Computed values

Al3Zn7 (C2/m, #12) by DFT (r2SCAN) => number of 3d electrons per zinc atom in filled states 10, occupied Zn 3d band center relative to the Fermi level -7.93 eV, number of 3p electrons per aluminum atom in filled states 3.1, occupied Al 3p band center relative to the Fermi level -4.33 eV
Rh4PtGa5 (P4/mmm) by DFT (r2SCAN) => number of 4d electrons per rhodium atom in filled states 8.4, occupied Rh 4d band center relative to the Fermi level -3.13 eV, number of 5d electrons per platinum atom in filled states 9.0, occupied Pt 5d band center relative to the Fermi level -4.10 eV, number of 4s electrons per gallium atom in filled states 1.0, occupied Ga 4s band center relative to the Fermi level -8.19 eV
Cl4NaTlZn (P2_1/m, #11) by r2SCAN+rVV10 => number of 6s electrons per thallium atom in filled states 2.0, band center ε_6s − E_VBM of occupied Tl states -2.79 eV, number of 6p electrons per thallium atom in filled states 0.7, number of 3d electrons per zinc atom in filled states 10, band center ε_3d − E_VBM of occupied Zn states -5.24 eV, number of 3p electrons per chlorine atom in filled states 5.6
GeP2Sc4 (Cmcm, #63) by DFT (r2SCAN) => number of 3p electrons per phosphorus atom in filled states 4.1, occupied P 3p band center relative to the Fermi level -3.34 eV
La5NiZn2 (Pbam, #55) by DFT (r2SCAN) => number of 3d electrons per zinc atom in filled states 9.9, occupied Zn 3d band center relative to the Fermi level -7.04 eV
InF3 (Cmcm) by DFT (r2SCAN) => number of 5s electrons per indium atom in filled states 0.4, band center ε_5s − E_VBM of occupied In states -3.91 eV, number of 5p electrons per indium atom in filled states 0.5, band center ε_5p − E_VBM of occupied In states -2.03 eV, number of 2p electrons per fluorine atom in filled states 5.6, band center ε_2p − E_VBM of occupied F states -0.98 eV
KCuCoSe3 (P21/m) by DFT (r2SCAN) => number of 4p electrons per selenium atom in filled states 4.7, occupied Se 4p band center relative to the Fermi level -3.18 eV
Cu2GaTi3 (P4/mmm, #123) by DFT (r2SCAN) => number of 3d electrons per titanium atom in filled states 3.0, occupied Ti 3d band center relative to the Fermi level -1.69 eV, number of 3d electrons per copper atom in filled states 9.6, occupied Cu 3d band center relative to the Fermi level -3.39 eV, number of 4s electrons per gallium atom in filled states 1.1, occupied Ga 4s band center relative to the Fermi level -7.04 eV
Ba2CaZn2 (P4/mbm, #127) by DFT (r2SCAN) => number of 5p electrons per barium atom in filled states 6.0, occupied Ba 5p band center relative to the Fermi level -14.12 eV, number of 3d electrons per zinc atom in filled states 10, occupied Zn 3d band center relative to the Fermi level -7.26 eV
Ba9La3Mg5Nb7O36 (Pmm2) by DFT (r2SCAN) => number of 4d electrons per niobium atom in filled states 2.6, band center ε_4d − E_VBM of occupied Nb states -3.43 eV, number of 2p electrons per oxygen atom in filled states 5.1, band center ε_2p − E_VBM of occupied O states -1.91 eV
La2Rh2Sb (Immm, #71) by DFT (r2SCAN) => number of 5s electrons per antimony atom in filled states 1.5, occupied Sb 5s band center relative to the Fermi level -9.81 eV, number of 5p electrons per antimony atom in filled states 3.4, occupied Sb 5p band center relative to the Fermi level -3.16 eV
InPt2Ti2 (P4/mbm, #127) by DFT (r2SCAN) => number of 5p electrons per indium atom in filled states 2.5, occupied In 5p band center relative to the Fermi level -3.50 eV
AsMgPd14 (Amm2, #38) by DFT (r2SCAN) => number of 4d electrons per palladium atom in filled states 9.3, occupied Pd 4d band center relative to the Fermi level -2.53 eV, number of 4s electrons per arsenic atom in filled states 1.7, occupied As 4s band center relative to the Fermi level -11.80 eV, number of 4p electrons per arsenic atom in filled states 3.4, occupied As 4p band center relative to the Fermi level -4.96 eV
Au10CaSn (Pmmm, #47) by DFT (r2SCAN) => number of 5d electrons per gold atom in filled states 9.8, occupied Au 5d band center relative to the Fermi level -4.44 eV, number of 5s electrons per tin atom in filled states 1.9, occupied Sn 5s band center relative to the Fermi level -6.61 eV, number of 5p electrons per tin atom in filled states 2.4, occupied Sn 5p band center relative to the Fermi level -2.97 eV
Au3Cu2Ti (P4/mmm, #123) by DFT (r2SCAN) => number of 3d electrons per titanium atom in filled states 2.9, occupied Ti 3d band center relative to the Fermi level -1.92 eV, number of 3d electrons per copper atom in filled states 9.8, occupied Cu 3d band center relative to the Fermi level -2.55 eV, number of 5d electrons per gold atom in filled states 9.7, occupied Au 5d band center relative to the Fermi level -5.00 eV
N2PS3Sc6 (C2/m, #12) by DFT (r2SCAN) => number of 3p electrons per sulfur atom in filled states 4.8, occupied S 3p band center relative to the Fermi level -4.95 eV